DFT results

Within r²SCAN with HSE06 band edges, Si on Ti's site in CaTiSiO5 in C2/c is found to have a PL band width W(300 K) for electron capture by the +1 state of 0.81 eV.